Simulation summary

Calculations on the S$_{Te}$ defect in Ga$_4$TeSe$_3$ [Pmn2$_1$] (on 1 of 4 sublattice sites) with rVV10 yield a substitution energy E$_{sub}$ of -0.88 eV.